Computed values

crystal, space group, system, method, exfoliation energy in HSE06 without a dispersion term [meV/Å²]
BiAsO3, Pna21, "scheme: MBD-FI, parts: layers", HSE06 without dispersion (on r2SCAN+D4's structures), -0.4
B3AsSe2, R3m, "scheme: MBD, parts: layers", HSE06 without dispersion (on r2SCAN+rVV10's structures), 0.1